Computed values

Formula & Method & Remark & Thermochemical reaction threshold ΔE(0 K) [eV] \\
\hline
NbCl₄(C₂H₄) + Cl⁺ + 2e⁻ channel in the electron ionization of gas-phase NbCl₅(C₂H₄) & ωB97M-V//ωB97X-D3(BJ) & not checked against measurements & 15.66 \\